formula	system	functional	remark	result
aqueous-phase conversion of [Ru(C₂H₈N₂)₂(H₂O)₂]³⁺ to [Ru(C₂H₈N₂)₃]³⁺ by uptake of neutral C₂H₈N₂ and loss of 2 H₂O	ligand, in any protonation state: ethylenediamine	ωB97M-V/C-PCM//B3LYP-D4 with no outer waters	the same calculation in ωB97M-V/SMD missed its lab check	log stability constant (log₁₀ K) at 25 °C 23.2
[Ag(C₃H₄N₂)(H₂O)₂]⁺(aq) + C₃H₄N₂(aq) ⇌ [Ag(C₃H₄N₂)₂]⁺(aq) + 2 H₂O	ligand, in any protonation state: imidazole	ωB97M-V/SMD//B3LYP-D4 with 12 explicit outer waters plus a DLPNO-CCSD(T) correction found without them	the same calculation in ωB97M-V/SMD missed its lab check; the method's mean absolute error on like measurements is 2.3 log units	log stability constant (log₁₀ K) at 25 °C 7.8
aqueous complexation of the [Cu(C₂H₄NO₂)(H₂O)₄]⁺ cation by the C₂H₄NO₂⁻ anion to produce [Cu(C₂H₄NO₂)₂(H₂O)₂] + 2 H₂O	ligand, in any protonation state: glycinate	ωB97M-V/SMD//B3LYP-D4 with 12 explicit outer waters	this method missed its lab check; the method's mean absolute error on like measurements is 2.5 log units	log stability constant (log₁₀ K) at 25 °C 9.2; standard molar Gibbs energy of reaction at 25 °C -52.7 kJ mol⁻¹
[CoBr(H₂O)₅]+ + Br- = [CoBr₂(H₂O)₄] + H₂O (aqueous)	-	PBE0-D3(BJ)/SMD//B3LYP-D4 with no outer waters	the same calculation in ωB97M-V/SMD missed its lab check; the method's mean absolute error on like measurements is 10.0 log units	log stability constant (log₁₀ K) at 25 °C 4.9
ligand exchange [Au(NH₂OH)(H₂O)]⁺ + NH₂OH → [Au(NH₂OH)₂]⁺ + H₂O in water	ligand, in any protonation state: hydroxylamine	LC-ωPBE-D3(BJ)/SMD//B3LYP-D4 with no outer waters	the same calculation in ωB97M-V/SMD missed its lab check; the method's mean absolute error on like measurements is 10.4 log units	log stability constant (log₁₀ K) at 25 °C 9.6
displacement of 4 H₂O from aqueous [Co(H₂O)₆]²⁺ by C₆H₆NO₆³⁻ to form [Co(C₆H₆NO₆)(H₂O)₂]⁻	ligand, in any protonation state: nitrilotriacetate	ωB97M-V/C-PCM//B3LYP-D4 with no outer waters	the same calculation in ωB97M-V/SMD missed its lab check	log stability constant (log₁₀ K) at 25 °C 41.3
reaction [Cr(C₃H₄N₂)(H₂O)₅]³⁺ + C₃H₄N₂ ⇌ [Cr(C₃H₄N₂)₂(H₂O)₄]³⁺ + H₂O in aqueous solution	ligand, in any protonation state: pyrazole	r2SCAN-D4/SMD//B3LYP-D4 with 12 explicit outer waters	the same calculation in ωB97M-V/SMD missed its lab check; the method's mean absolute error on like measurements is 2.9 log units	log stability constant (log₁₀ K) at 25 °C 3.6
the aqueous equilibrium [Sn(C3H4N2)(H2O)3]²⁺ + C3H4N2 ⇌ [Sn(C3H4N2)2(H2O)2]²⁺ + H2O	ligand, in any protonation state: imidazole	DLPNO-CCSD(T)/CBS//B3LYP-D4 plus ωB97M-V/SMD solvation with no outer waters	the same calculation in ωB97M-V/SMD missed its lab check; the method's mean absolute error on like measurements is 9.5 log units	log stability constant (log₁₀ K) at 25 °C 3.9
aqueous equilibrium [Ce(H2O)8]³⁺ + C4H2O4²⁻ ⇌ [Ce(C4H2O4)(H2O)8]⁺	ligand, in any protonation state: maleate	r2SCAN-D4/SMD//B3LYP-D4 with 12 explicit outer waters	the same calculation in ωB97M-V/SMD missed its lab check; the method's mean absolute error on like measurements is 2.9 log units; Ce's f orbital was held fixed, which can move it by several kJ/mol	log stability constant (log₁₀ K) at 25 °C 4.4
the aqueous equilibrium [GaBr(H2O)5]²⁺ + Br⁻ ⇌ [GaBr2(H2O)4]⁺ + H2O	-	ωB97M-V/SMD//B3LYP-D4 with no outer waters	this method missed its lab check; the method's mean absolute error on like measurements is 9.3 log units	log stability constant (log₁₀ K) at 25 °C 7.0; standard molar Gibbs energy of reaction at 25 °C -40.1 kJ mol⁻¹
aqueous complexation reaction Hg(C₂H₃O₂)(H₂O)₃⁺ + C₂H₃O₂⁻ = Hg(C₂H₃O₂)₂(H₂O)₂⁰ + H₂O	ligand, in any protonation state: acetate	ωB97M-V/SMD//B3LYP-D4 with no outer waters	this method missed its lab check; the method's mean absolute error on like measurements is 9.3 log units	log stability constant (log₁₀ K) at 25 °C 10.4; standard molar Gibbs energy of reaction at 25 °C -59.6 kJ mol⁻¹
aqueous complexation reaction In(H₂PO₄)₂(H₂O)₄⁺ + H₂PO₄⁻ = In(H₂PO₄)₃(H₂O)₃⁰ + H₂O	ligand, in any protonation state: phosphate	LC-ωPBE-D3(BJ)/SMD//B3LYP-D4 with no outer waters	the same calculation in ωB97M-V/SMD missed its lab check; the method's mean absolute error on like measurements is 10.4 log units	log stability constant (log₁₀ K) at 25 °C 10.1
ligand-exchange equilibrium [Ce(H₂O)₈]³⁺ + C₆H₅O₃⁻ ⇄ [Ce(C₆H₅O₃)(H₂O)₆]²⁺ + 2 H₂O in aqueous medium	ligand, in any protonation state: maltolate	r2SCAN-D4/SMD//B3LYP-D4 with no outer waters	the same calculation in ωB97M-V/SMD missed its lab check; the method's mean absolute error on like measurements is 10.1 log units; Ce's f orbital was held fixed, which can move it by several kJ/mol	log stability constant (log₁₀ K) at 25 °C 15.1
displacement of 4 H₂O from aqueous [Zn(H₂O)₆]²⁺ by C₆H₆NO₆³⁻ to form [Zn(C₆H₆NO₆)(H₂O)₂]⁻	ligand, in any protonation state: nitrilotriacetate	PBE0-D3(BJ)/SMD//B3LYP-D4 with 12 explicit outer waters	the same calculation in ωB97M-V/SMD missed its lab check; the method's mean absolute error on like measurements is 3.3 log units	log stability constant (log₁₀ K) at 25 °C 19.1
aqueous-phase conversion of [Al(H₂O)₆]³⁺ to [Al(C₈H₄O₄)(H₂O)₄]⁺ by uptake of C₈H₄O₄²⁻ and loss of 2 H₂O	ligand, in any protonation state: phthalate	PBE0-D3(BJ)/SMD//B3LYP-D4 with 12 explicit outer waters	the same calculation in ωB97M-V/SMD missed its lab check; the method's mean absolute error on like measurements is 3.3 log units	log stability constant (log₁₀ K) at 25 °C 6.9
aqueous ligand substitution ([Ag(NO₃)(H₂O)₃] + NO₃⁻ = [Ag(NO₃)₂(H₂O)₂]⁻ + H₂O)	ligand, in any protonation state: nitrate	ωB97M-V/SMD//B3LYP-D4 with 12 explicit outer waters	this method missed its lab check; the method's mean absolute error on like measurements is 2.5 log units	log stability constant (log₁₀ K) at 25 °C -1.6; standard molar Gibbs energy of reaction at 25 °C 9.0 kJ mol⁻¹
complexation of [La(C₆H₄O₂)(H₂O)₆]⁺ by C₆H₄O₂²⁻ in aqueous solution, forming [La(C₆H₄O₂)₂(H₂O)₅]⁻ and releasing H₂O	ligand, in any protonation state: catecholate	ωB97M-V/SMD//B3LYP-D4 with 12 explicit outer waters	this method missed its lab check; the method's mean absolute error on like measurements is 2.5 log units	log stability constant (log₁₀ K) at 25 °C 7.4; standard molar Gibbs energy of reaction at 25 °C -42.5 kJ mol⁻¹
reaction [Rh(NH₃)₅(H₂O)]³⁺ + NH₃ ⇌ [Rh(NH₃)₆]³⁺ + H₂O in aqueous solution	-	ωB97M-V/SMD//B3LYP-D4 with no outer waters	this method missed its lab check; the method's mean absolute error on like measurements is 9.3 log units	log stability constant (log₁₀ K) at 25 °C 9.4; standard molar Gibbs energy of reaction at 25 °C -53.9 kJ mol⁻¹
reaction [Pt(C₃H₂O₄)(H₂O)₂] + C₃H₂O₄²⁻ ⇌ [Pt(C₃H₂O₄)₂]²⁻ + 2 H₂O in aqueous solution	ligand, in any protonation state: malonate	ωB97M-V/SMD//B3LYP-D4 with no outer waters	this method missed its lab check; the method's mean absolute error on like measurements is 9.3 log units; a structure keeps a stray imaginary mode	log stability constant (log₁₀ K) at 25 °C 17.4; standard molar Gibbs energy of reaction at 25 °C -99.6 kJ mol⁻¹
aqueous complexation reaction [Mn(H₂O)₆]³⁺ + SO₄²⁻ = [Mn(SO₄)(H₂O)₅]⁺ + H₂O	ligand, in any protonation state: sulfate	r2SCAN-D4/SMD//B3LYP-D4 with no outer waters	the same calculation in ωB97M-V/SMD missed its lab check; the method's mean absolute error on like measurements is 10.1 log units	log stability constant (log₁₀ K) at 25 °C 26.1
aqueous-phase conversion of [Ru(H₂O)₆]³⁺ to [Ru(C₆H₁₈N₄)(H₂O)₂]³⁺ by uptake of neutral C₆H₁₈N₄ and loss of 4 H₂O	ligand, in any protonation state: triethylenetetramine	ωB97M-V/C-PCM//B3LYP-D4 with no outer waters	the same calculation in ωB97M-V/SMD missed its lab check	log stability constant (log₁₀ K) at 25 °C 64.9
reaction [Fe(H₂O)₆]³⁺ + C₇H₆N₂ ⇌ [Fe(C₇H₆N₂)(H₂O)₅]³⁺ + H₂O in aqueous solution	ligand, in any protonation state: benzimidazole	PBE0-D3(BJ)/SMD//B3LYP-D4 with no outer waters	the same calculation in ωB97M-V/SMD missed its lab check; the method's mean absolute error on like measurements is 10.0 log units	log stability constant (log₁₀ K) at 25 °C 5.8
aqueous complexation reaction Sn(C₂H₄O₂)(OH)(H₂O)₂⁺ + C₂H₃O₂⁻ = Sn(C₂H₃O₂)₂(H₂O)₂⁰ + H₂O	ligand, in any protonation state: acetate	ωB97M-V/SMD//B3LYP-D4 with no outer waters	this method missed its lab check; the method's mean absolute error on like measurements is 9.3 log units	log stability constant (log₁₀ K) at 25 °C 9.1; standard molar Gibbs energy of reaction at 25 °C -51.8 kJ mol⁻¹
the aqueous equilibrium [Mn(C3H4N2)(H2O)5]²⁺ + C3H4N2 ⇌ [Mn(C3H4N2)2(H2O)4]²⁺ + H2O	ligand, in any protonation state: imidazole	ωB97M-V/SMD//B3LYP-D4 with 12 explicit outer waters	this method missed its lab check; the method's mean absolute error on like measurements is 2.5 log units	log stability constant (log₁₀ K) at 25 °C 3.0; standard molar Gibbs energy of reaction at 25 °C -17.3 kJ mol⁻¹